Calculated properties

| Compound | System | Method | Remark | Electric quadrupole coupling constant C_Q of the O-17 nucleus [MHz] |
|---|---|---|---|---|
| reduced-density amorphous InGaZnO4 (ρ = 5.53 g cm⁻³) | O atom (bonded to 2 In and 1 Ga; to 3 In and 1 Ga without the defect; 2.88 Å from the defect) at interstitial H (charge -1; as a hydroxyl; nearest metals Zn at 2.4 Å, Ga at 2.4 Å, Ga at 2.5 Å, Ga at 2.6 Å and In at 2.7 Å) | HSE06 on r²SCAN geometries | such values missed their lab check; a learned potential made the glass; metals trap two of the electrons, and in HSE06 such forms are almost never as stable as charge +1; includes a lasting rearrangement of the glass | 4.47 |